First-principles data

1. Co(0001) with H at 1 ML in the fcc hollows compared to a-SiO₂ with 4.1 surface OH per nm², initial uptake of tricarbonyl(trimethylenemethane)ruthenium with no inhibitor, precursor supplied at 10 Pa: transition-state theory on optB88-vdW//r2SCAN+rVV10 (no better than guessing on published processes) (remark: r2SCAN+rVV10 missed its lab check on sticking probabilities; first steps on ideal surfaces, not a film's selectivity; one patch of a glass that a learned potential made; the reference surface relaxed to a lower form; the slab has a lower form; this approach missed its lab check on selectivity; uptake on H-covered Co may be too low) log10 of the uptake rate on Co covered with H relative to that on SiO₂, 150 °C -20.1
2. Mo native oxide, modeled as a-MoO₃ with 4.1 OH/nm², reaction [C2H5O]* + HfCl4 → Cl* + [C2H5O]HfCl3 at a full inhibitor layer of ethanol (bound by EtOH + OH* → C2H5O* + H2O; 3.4 per nm²), less one molecule per cell,, slab cell with a surface area of 1.46 nm²: ωB97M-V//r2SCAN+rVV10 (remark: not checked against measurements; in the adsorbed product the ligand only bridges to the surface; one patch of a glass that a learned potential made; other bonds change too) ΔE_rxn (separated reactants → adsorbed products) -1.88 eV
3. bare W(110), WF6 adsorbed on a full inhibitor layer of acetylacetone (enol) (bound by Hacac → C5H7O2* + ½ H2; 2.7 per nm²), 1.48 nm² cell: r2SCAN+rVV10 (remark: the adsorbed precursor is ionized, so this holds only at about one per cell) d_min(F_molecule–H_inhibitor) 2.18 Å, height of the precursor W atom above the topmost heavy atom of the undisturbed layer 2.7 Å, net Bader charge on the adsorbed molecule -0.50 e
4. methylated amorphous SiO2 (a model of SiOCH), with 2.8 Si-CH3 and 1.4 OH per nm², carrying the product of O-H* + Ru(dmpd)2 → O-Ru(dmpd)* + Hdmpd, reaction Ru(dmpd)* + H2 → RuH(dmpd)* + H* (with that H on an atom that held the fragment), slab cell with a surface area of 1.45 nm²: ωB97M-V//r2SCAN+rVV10 (remark: not checked against measurements; one patch of a glass that a learned potential made; the precursor's own reaction is doubtful; the slab may have a lower form) reaction barrier from the adsorbed state 1.08 eV, TS energy relative to separated reactants 0.49 eV, ΔE_rxn (separated reactants → adsorbed products) 0.24 eV
5. bare c-TaN(100) (distorted), reaction Ta(NMe2)5 → Ta(NMe2)4* + NMe2* (Ta(NMe2)5 = pentakis(dimethylamido)tantalum), slab cell with a surface area of 1.54 nm²: r2SCAN+rVV10 (remark: not checked against measurements; a structure isn't fully relaxed; the ideal slab's distortion is peculiar to this cell) ΔE_rxn (separated reactants → adsorbed products) -5.32 eV
6. bare ruthenium(0001), dimethylbis(methylcyclopentadienyl)hafnium adsorbed, slab cell with a surface area of 1.57 nm²: transition-state theory on optB88-vdW//r2SCAN+rVV10 (remark: not checked against measurements; the adsorbed molecule has a nearly broken bond) activation energy of non-dissociative desorption at 250 °C (Arrhenius) 2.29 eV, lg(k_des/s⁻¹), molecular desorption, T = 150 °C -7.6, lg(k_des/s⁻¹), molecular desorption, T = 250 °C -2.3, lg(k_des/s⁻¹), molecular desorption, T = 350 °C 1.2, lg(k_des/s⁻¹), molecular desorption, T = 450 °C 3.7
7. a-HfO₂ with a surface OH coverage of 6.7 per nm², reaction [C7H8N]* + HfCl4 → Cl* + [C7H8N]HfCl3 at a full inhibitor layer of p-toluidine (bound by toluidine + OH* → C7H8N* + H2O; 4.2 per nm²), 1.19 nm² periodic slab, gas held at 10 Pa: transition-state theory on optB88-vdW//r2SCAN+rVV10 (remark: not checked against measurements; an unconfirmed saddle; one patch of a glass that a learned potential made; with estimated vibrations) Arrhenius activation energy at 250 °C, relative to the adsorbed state 1.20 eV, common logarithm of the forward reaction rate coefficient (per second, from the adsorbed state) at 250 °C -0.5, log10(k_rev/s⁻¹) at 250 °C 3.8, log10 of the fraction of impinging molecules that react at 250 °C -12.9
8. a-Ta₂O₅/O-MoH(C₅H₅)₂* with 4.7 OH nm⁻², formed via O-H* + MoCp2H2 → O-MoH(C₅H₅)₂* + H₂, reaction MoH(C5H5)2* + H2 → MoH2(C5H5)* + CpH, slab cell with a surface area of 1.27 nm²: optB88-vdW//r2SCAN+rVV10 (remark: not checked against measurements; one patch of a glass that a learned potential made; the precursor's own reaction is doubtful; the slab has a lower form) reaction barrier from the adsorbed state 1.99 eV, TS energy relative to separated reactants 1.89 eV, ΔE_rxn (separated reactants → adsorbed products) 0.55 eV, ΔE_r for non-interacting reactants going to non-interacting products 2.11 eV, reaction energy from the separated reactants to the separated products, with the surface annealed 1.87 eV, E_des of the gaseous product 1.55 eV